Calculations on the reaction Li* + F* + PMe3(g) → Li vacancy + LiF(PMe3)(g) at a top Li atom (originally bonded to 5 F) on (100) facet of LiF (1.18 nm² cell) with rev-vdW-DF2//r2SCAN+rVV10 (remark: not checked against measurements) yield an overall reaction energy per atom removed of 3.12 eV.
Calculations on an In atom (neighbours O at 2.06, 2.10, 2.13, 2.18 and 2.21 Å; nearest metal Zn at 3.09 Å; 2.35 Å from the defect) at an O vacancy (charge +1; the missing O was bonded to 2 In, 1 Ga and 1 Zn; nearest metals Zn at 2.2 Å, In at 2.3 Å, In at 2.3 Å, Ga at 2.5 Å and Zn at 3.3 Å) in amorphous InGaZnO4 with LAK on r2SCAN geometries (remark: not checked against measurements; a learned potential made the glass; the structure isn't a minimum in HSE06; it may ionize in a larger cell; the isotropic part lacks core polarization; this form is never the stable one in HSE06) yield an isotropic ¹¹⁵In hyperfine coupling of 97.0 MHz, a principal ¹¹⁵In hyperfine value (smallest in size) of 95.0 MHz, a principal ¹¹⁵In hyperfine value (middle in size) of 96.0 MHz and a principal ¹¹⁵In hyperfine value (largest in size) of 99.0 MHz.
Calculations on an extra Bi atom in organosilicate glass (SiCOH) with two methyl groups to three Si (Fermi level at mid-gap) with HSE06 on r2SCAN geometries (remark: not checked against measurements; the glass is a bond-switching model) yield a most stable charge state of 0.00 e.
With ωB97M-V/SMD//B3LYP-D4 with 12 explicit outer waters plus a DLPNO-CCSD(T) correction found without them, we obtain for the aqueous deprotonation reaction [CoF2(H2O)4]⁺ → [CoF2(OH)(H2O)3] + H⁺ (remark: the same calculation in ωB97M-V/SMD missed its lab check; the method's mean absolute error on like measurements is 1.9 log units) a pKa at 25 °C of 2.0.
With transition-state theory on r2SCAN+rVV10, we obtain for the reaction [C2H5O]* + RuCp2 → C5H5* + [C2H5O]Ru(C5H5) (RuCp2 = bis(cyclopentadienyl)ruthenium) at a full inhibitor layer of ethanol (bound by EtOH → C2H5O* + ½ H2; 5.7 per nm²), less one molecule per cell, on clean Ru(0001) (1.57 nm² cell, gas at 10 Pa) (remark: not checked against measurements; a lower path may exist; an inhibitor lifts off the surface, over an unknown barrier; from a constrained structure, not a true saddle; with estimated vibrations) a log10 of the prefactor of the reaction from the adsorbed state in s⁻¹ (250 °C) of 11.9 and a log10 of the rate constant of the reaction from the adsorbed state in s⁻¹ (250 °C) of -4.3.
With B2GP-PLYP-D3(BJ)//ωB97X-D3(BJ), we obtain for gaseous Ca(O2CH)2 (name: bis(formato)calcium) (remark: not checked against measurements) a vertical ionization energy of 10.86 eV, an adiabatic ionization energy (the cation is rearranged) of 9.95 eV, an adiabatic electron affinity of 0.32 eV and an anion vertical detachment energy of 0.71 eV.
Calculations on the reaction O-[C6H15Si]* + HfCp(NMe2)3 → O-Hf(C5H5)(NMe2)2* + [C6H15Si]NMe2 (HfCp(NMe2)3 = (cyclopentadienyl)tris(dimethylamido)hafnium) at a full inhibitor layer of butyl(dimethylamino)dimethylsilane (bound by SiMe2(nBu)(NMe2) + H* → SiC6H15* + C2H7N; 2.5 per nm²) on amorphous HfO2 with 6.7 OH per nm² (1.19 nm² cell, gas at 10 Pa) with transition-state theory on rev-vdW-DF2//r2SCAN+rVV10 (remark: not checked against measurements; from a constrained structure, not a true saddle; one patch of a glass that a learned potential made; with estimated vibrations) yield a Arrhenius activation energy of the reaction from the adsorbed state (250 °C) of 4.48 eV, a log10 of the rate constant of the reaction from the adsorbed state in s⁻¹ (250 °C) of -35.0 and a log10 of the reaction probability per collision (250 °C) of -48.5.
With rev-vdW-DF2//r2SCAN+rVV10, we obtain for HfCl4 adsorbed on bare bixbyite Y2O3(111) (coverage 0.52 per nm², reacted: split into HfCl3 (on O and Y) and Cl (on Y), 1 Hf-Cl bond opened) (remark: not checked against measurements; other products may be lower) a reactive adsorption energy from the gas (negative if exothermic) of -4.79 eV.
With r2SCAN-D4//ωB97X-D3(BJ), we obtain for the gas-phase dissociative ionization e⁻ + SiH3(OiPr) → SiH2(OiPr) + H⁺ + 2 e⁻ (remark: not checked against measurements) a thermochemical threshold energy at 0 K of 17.31 eV.
Calculations on the reaction CH3C(CH2)(CH3)N* → CH3C(CH2)CH3* + N* on Al-terminated Al3Ta(110) with RPBE//rev-vdW-DF2 (remark: not checked against measurements) yield a reaction energy (each species adsorbed separately) of 0.03 eV.
With a mean-field microkinetic model on rev-vdW-DF2 (worse than guessing on published processes), we obtain for three-step thermal ALD of Co on the Co(0001) surface with sequential CoCl2, O2 and H2 exposures (doses: 10 Pa for 2 s then 100 Pa for 10 s then 100 Pa for 10 s, with 5 s purges) (remark: this model missed its lab check; growth may be false or begin too cold, as the functionals may put it too far downhill; may miss an oxide, with no Hubbard U; the precursor would condense; the film may be impure; by-products leave only because the model's crowding weakens their binding; near this end, growth may be false, as a reactant would probably just condense) a lowest temperature of the ALD window (scanned from 50 to 400 °C) of 100 °C.
With HSE06 + Boltzmann transport with a constant mean free path, we obtain for MgAg2Cd (space group Fm-3m) (r2SCAN structure) (remark: the same calculation in r2SCAN missed its lab check) an ordinary weak-field Hall coefficient at 295 K (negative if electron-like) of 0.600 ×10⁻¹⁰ m³/C.
With r2SCAN+rVV10, we obtain for the etch step Cl2(g) → Cl (on 1 O and 1 Zr) + Cl (on 2 Zr) (Cl2 breaking its Cl-Cl bond) on bare m-ZrO2(-111) surface (1.33 nm² cell) (remark: not checked against measurements; no saddle was found; the barrier from the intact adsorbed state is unknown) an activation barrier (from the start of the path) of 0.00 eV.
With r2SCAN+rVV10, we obtain for wurtzite AlN with Ca on 8.33% of the cation sites and Si on 8.33% of the cation sites ((0001) film at +1% biaxial strain, one quasi-random Al40Ca4Si4N48 cell) an effective coordination number of N of 3.7 and a mean bond length of N of 1.891 Å.
Calculations on P42/nmc tetragonal HfO2, Mn on 3.12% of cation sites, compensating O vacancies on 1.56% of O sites (stress-free, one quasi-random Hf31MnO63 cell) with r²SCAN (remark: not checked against measurements; the tetragonal cell is distorted, and is tetragonal only on average; the cell is held, and may deform if free) yield a mean optical permittivity of 4.67.
Calculations on gaseous PH2Cl (name: chlorophosphine) with PBE0-D3(BJ)//ωB97X-D3(BJ) (remark: not checked against measurements) yield an adiabatic ionization energy of 9.53 eV, an adiabatic electron affinity of 0.69 eV and an anion vertical detachment energy of 2.50 eV.
With RPBE//rev-vdW-DF2, we obtain for CH3 adsorbed on Al-terminated RuAl(100) precovered with 7.4 CH3 per nm² (1.07 nm² cell) (remark: the same calculation in rev-vdW-DF2 missed its lab check on clean surfaces; the layer rearranges into a higher form than its reference, and a lower one may exist) an adsorption energy (negative if bound) of -0.68 eV and a change in adsorption energy from the clean surface (positive if weaker) of 1.36 eV.
Calculations on amorphous SiO2 bearing 4.1 Si-CH3 per nm², with adsorbed HfI4 (coverage 0.69 per nm², reacted: split into HfI3 (on O) and I (on Si), 1 Hf-I bond opened) with r2SCAN+rVV10 (remark: not checked against measurements; one small patch, and a learned potential made the glass; other products may be lower) yield a reactive adsorption energy from the gas (negative if exothermic) of -1.15 eV.
Calculations on tBuCOOH adsorbed on bare Cu(111) (coverage 1.14 per nm², intact) with r2SCAN+rVV10 (remark: this method missed its lab check) yield an adsorption energy (negative if bound) of -0.83 eV.
Calculations on an isolated pair of neutral Nb and Hf atoms (lowest electronic state found, classical scattering by the repulsive part of the potential, by centre-of-mass energy) with scalar-relativistic r2SCAN (remark: not checked against measurements) yield a momentum-transfer cross section (at 100 eV) of 4.74 Å², a momentum-transfer cross section (at 300 eV) of 3.16 Å², a momentum-transfer cross section (at 1000 eV) of 1.86 Å² and a momentum-transfer cross section (at 3000 eV) of 1.04 Å².
With optB88-vdW//rev-vdW-DF2, we obtain for MeCp-precovered Ir(111) (1.9 ligands/nm²) with adsorbed O2 (1.61 nm² cell) (remark: the same calculation in rev-vdW-DF2 missed its lab check on clean surfaces) an adsorption energy (negative if bound) of -1.80 eV.
With r2SCAN+rVV10, we obtain for the reaction [C6H6N]* + WCl5 → Cl* + [C6H6N]WCl4 at a full inhibitor layer of aniline (bound by aniline + OH* → C6H6N* + H2O; 4.5 per nm²), less one molecule per cell, on a-Al2O3 with a surface OH coverage of 7.2 per nm² (1.11 nm² cell) (remark: one patch of a glass that a learned potential made; the slab has a lower form) a reacting W-N distance at the transition state of 3.04 Å, a reacting Cl-Al distance at the transition state of 3.67 Å, a reacting W-Cl distance at the transition state of 2.51 Å and a reacting N-Al distance at the transition state of 1.87 Å.
With B2GP-PLYP-D3(BJ)//ωB97X-D3(BJ), we obtain for the dissociative (e,2e) reaction of gas-phase SiHCl2I leading to neutral SiCl2I and the H⁺ ion (remark: not checked against measurements) a thermochemical threshold energy at 0 K of 17.23 eV.
With rev-vdW-DF2//r2SCAN+rVV10, we obtain for the reaction Sc* + F* + Sn(acac)2(g) → Sc(acac)* + SnF(acac)(g) at a top Sc atom (originally bonded to 5 F) on ScF3(100) at its fivefold site (1.62 nm² cell) (remark: not checked against measurements) a reaction energy of the ligand's uptake of -0.99 eV.
With ωB97M-V//r2SCAN+rVV10, we obtain for Mo(CO)6 adsorbed on Si(100)-(2×1) with H-Si-Si-H surface dimers (one H per dimer atom) (1.18 nm² cell) (remark: not checked against measurements) a molecular adsorption energy (negative if bound) of -0.51 eV.
With r²SCAN, we obtain for S substituting for Mo at the coincidence interface of tetragonal MoSi2(110) with Si-terminated 3C-SiC(111) (one solute atom per 0.71 nm², matched at 4:9 surface cells, rotated by 0.1°, SiC strained by -2% and -2.3%) (remark: this method missed its lab check; an idealized interface, with no sites tried inside the SiC) a Rice-Wang change in the work of separation per solute atom (negative if embrittling) (solute on the MoSi2 fracture surface) of -1.63 eV and a change in the work of separation per area (solute on the MoSi2 fracture surface) of -0.37 J/m².
Calculations on SiH* dissociation to H* and Si* on Si-terminated PtSi(011) (indexed with b < a < c) with r2SCAN+rVV10//rev-vdW-DF2 (remark: not checked against measurements) yield a reaction energy (each species adsorbed separately) of -0.53 eV.
With HSE06-D3(BJ)//r2SCAN+rVV10, we obtain for the reaction SiH4(g) + H* → SiH3* + H2(g) (exchange with a surface group; the two bonds swap partners) at a surface Ge atom next to Ge on Si(001)-(2×1)-H surface (2.36 nm² cell) (remark: not checked against measurements) an adsorption energy before reaction (negative if bound) of -0.29 eV, a reaction energy (from the separated reactants to the separated products) of -0.39 eV, a reaction energy (from the separated reactants to the adsorbed products, before desorption) of -0.43 eV and a desorption energy of the gaseous product of 0.04 eV.
With RPBE//rev-vdW-DF2, we obtain for the reaction IrH(PF3)4(g) + Al(C2H5)3(g) → IrAl(s) + 4 PF3(g) + 3 C2H4(g) + 2 H2(g) (remark: this method missed its lab check, putting depositions too far uphill) an electronic reaction energy of 2.20 eV, a reaction free energy with each gas at 1 bar (200 °C) of -3.19 eV, a reaction free energy with each gas at 1 bar (300 °C) of -4.16 eV and a reaction free energy with each gas at 1 bar (400 °C) of -5.12 eV.
With r2SCAN-D4//ωB97X-D3(BJ), we obtain for the ionizing electron–NiPr collision producing CH3CHN + CH3⁺ + 2e in the gas phase (parent molecule: isopropylnitrene) (remark: not checked against measurements) a thermochemical threshold energy at 0 K of 10.89 eV.
Calculations on the reaction Si-O + NH3 → Si-NH2 + H-O of one molecule with one Si-O bond in amorphous SiOCN with 11% H (modelled as Si40O40N18C10H14) (at one 1.62 Å bond picked as typical, with the attacked Si bonded to 3 O and 1 N, and the leaving O to 2 Si at an angle of 120° to the bond) with r2SCAN+rVV10 (remark: not checked against measurements; the glass is a bond-switching model) yield an energy of the molecule beside the bond before it reacts (relative to the free gas and the empty glass) of -0.61 eV.
Calculations on a Ga atom (neighbours O at 1.94, 1.94, 1.98, 1.98 and 2.00 Å; nearest metal Ga at 2.91 Å; 2.5 Å from the defect) at an O vacancy (charge +2; the missing O was bonded to 3 Ga; nearest metals Ga at 2.0 Å, Ga at 2.1 Å, Ga at 2.5 Å, In at 3.0 Å and Ga at 3.3 Å) in amorphous In-Ga mixed oxide with a molar In-to-Ga ratio of 1:5 with r2SCAN ΔSCF (remark: not checked against measurements; a learned potential made the glass; without the cell's charged background, about 0.2 eV higher per unit of positive charge) yield a core-level Ga 2p binding-energy shift (relative to its element's mean in the defect-free film) of 0.70 eV.